Simulation summary

TiMn4Al3 in P4/mmm by r2SCAN meta-GGA (remark: metallic, and in good metals electrons carry most of the heat) → bulk/shear modulus ratio 2.37, speed of longitudinal sound waves 5.28 km s⁻¹, shear-wave speed c_s 2.74 km s⁻¹, average speed of sound 3.07 km s⁻¹, Debye temperature (Θ_D) 377 K, minimum lattice thermal conductivity κ_min 1.0 W/m·K
Fe2RhPt8 in C2/m by r2SCAN meta-GGA → volume per atom 14.7 A^3/atom
MnPd2Te6 in C2/m by r2SCAN+rVV10 → volume per atom 26.7 A^3/atom
Mn2Co2Ni2InGa in P-4m2 by r2SCAN meta-GGA → V_zz(Ga) 0.50 ×10²¹ V/m², (V_xx − V_yy)/V_zz at the Ga site 0.00, magnitude of C_Q(Ga) 2.06 MHz, Ga NQR frequency ν_NQR (highest line) 1.03 MHz